Simulation summary

| formula | space group | case | method | valence band maximum below the vacuum level [eV] |
|---|---|---|---|---|
| BaCaCr2O8 | P-3m1 | (10-10) surface, ending in O (out of CrO2) over CrO (out of CrO2) and 2 O, from the bulk band edges | HSE06 | 9.48 |
| Sb3AsTe6 | P21/m | (10-1) surface, ending in Te over Sb, Te and Sb, from the bulk band edges | HSE06 | 4.72 |
| Mn2O8P2Sr (100) surface | P-1, triclinic | Sr-terminated, with Mn beneath, from the bulk band edges | HSE06 | 6.15 |
| alpha-quartz-type boron arsenate (10-10) surface | - | O-terminated, with half a plane of O, B (out of BAs), As (out of BAs), half a plane of O, O and O beneath, from the bulk band edges | HSE06 | 10.73 |
| yttrium oxide fluoride (100) surface | P2_1/c, monoclinic | F-terminated, with Y beneath, from the bulk band edges | r2SCAN | 7.23 |
| Br9K3Mo2 (10-11) surface | P6_3/m, hexagonal | Br-terminated, with K beneath, from the bulk band edges | HSE06 | 6.22 |
| C6H4Cl2CuN2S (100) surface | P2_1/m, monoclinic | terminated by 2 Cl, with C4N2H2S beneath, from the bulk band edges | HSE06 | 7.73 |
| dithallium tritelluride (100) surface | C2/c, monoclinic | Tl-terminated, with Te beneath, from the bulk band edges | r2SCAN+rVV10 | 4.36 |
| beryllium diphosphide (111) surface | P4_12_12, tetragonal | BeP2-terminated, with 3 P beneath, from the bulk band edges | r2SCAN | 5.85 |
| BeSe2Zn (010) surface | Pmc2_1, orthorhombic | ZnSe-terminated, with Be beneath, from the bulk band edges | HSE06 | 6.14 |
| As2Mg (211) surface | I4_122, tetragonal | terminated by half a plane of As, with Mg beneath, from the bulk band edges | r2SCAN | 5.46 |
| lanthanum dititanate (100) surface | P2_1, monoclinic | TiO2-terminated, with TiO beneath, from the bulk band edges | r2SCAN | 6.19 |